| Compound | Symmetry | Case | Method | Remark | Result |
|---|---|---|---|---|---|
| SrVO3(001)/PbTiO3(001)/SrRuO3(001) stack, listed top to bottom, with both electrodes SrO-terminated and tetragonal P4mm PbTiO3, short-circuited | - | 17 cation planes thick, ending in TiO2, cubic perovskite SrRuO3 and cubic perovskite SrVO3 strained to fit the film, abrupt single-domain model, polarized away from the top interface, reached by spontaneous reversal from the opposite polarity | r²SCAN+rVV10 | not checked against measurements; carriers spilled into the film in r2SCAN+rVV10, so barriers and fields reflect a pinned band edge, not the interface | zero-field out-of-plane polarisation of the structure at the centre of the film 61.3 μC cm⁻²; electric displacement field at the center of the film 59.0 μC cm⁻² |
| a Ga vacancy near the interface of pseudomorphic Al0.5Ga0.5N on GaN(0001) | - | 6.2 Å into the GaN from interface 1, the Ga face, (0001), of GaN against Al0.5Ga0.5N, at a site bonded to 4 N | HSE06 hybrid DFT | one site in one model; the defect moves or rebonds away from this site | net spin magnetic moment in charge state +4 1 μB; shortest N-N distance across the vacancy in charge state +4 1.43 Å; Hirshfeld spin population of the most spin-polarized atom, N, charge state +4 0.41 μB |
| InP | - | (V(In)–N(P)) defect complex, charge -3, atom: In with 1 N at 2.12 Å and 3 P at 2.61 to 2.62 Å, 2.1 Å from the defect | r2SCAN meta-GGA | - | net Bader charge on In in the ground state 1.00 e; defect-induced change in the Bader charge on indium 0.18 e |
| HI* + F* → HF* + I* on Rh(111) (11.9 F/nm² precoverage) | - | slab area 1.01 × 10⁻¹⁴ cm² per cell | rev-vdW-DF2 | this method missed its lab check on clean surfaces' barriers; an adsorbed state may be short-lived; the path may rise further; only an estimate, as no saddle converged; the top lies below the separated reactants or products | activation barrier with respect to the separately adsorbed reactants -0.45 eV; reverse activation energy relative to the separately adsorbed products 2.44 eV |
| Li on Ni's site in amorphous Ni60Nb40 | - | mean over sites | r2SCAN meta-GGA | a learned potential made the glass | atoms-in-molecules (AIM) charge on Li 0.81 e; V_Bader(Li) 2.8 Å³; atomic magnetic moment of Li 0 μB; distance from Li to its nearest neighbor 2.27 Å |
| HfSiO4 (amorphous) | - | reaction Si-O + H2S → Si-SH + H-O of one molecule with one Si-O bond, at a representative 1.66 Å Si–O bond, with the attacked Si coordinated by 4 O, and the leaving O by 1 Si and 2 Hf at 100° and 101° to that bond | PBE0-D3(BJ) on r²SCAN+rVV10 geometries | a learned potential made the glass | calculated gamma-point energy gap of the simulation cell before exposure to the molecule 6.57 eV; calculated Γ–Γ gap of the periodic cell at the reactant-complex geometry 4.55 eV; calculated cell bandgap at the Γ point after the reaction 5.30 eV |
| the aqueous cleavage of the Ge-H bond of GeH3-H by HF2⁻ with NH4⁺ | - | 3 further explicit waters, etchant at 1 mol/L, its parts already together, direct path with no adduct | ωB97M-V/SMD//B3LYP-D4 | this method missed its lab check | Eel(reactant complex) − Eel(separated reactants) -12.0 kJ/mol; electronic energy of the transition state relative to the separated reactants (Ge-F forms, Ge-H breaks and H transfer) 87.3 kJ/mol; electronic energy of the post-reactive complex measured from the reactants at infinite separation -15.4 kJ/mol |
| Pd2Si | P-62m, hexagonal | Fe2P prototype, fully relaxed shear in the (01-10)[0001] slip system | r2SCAN meta-GGA | - | linear-elastic shear modulus 104 GPa |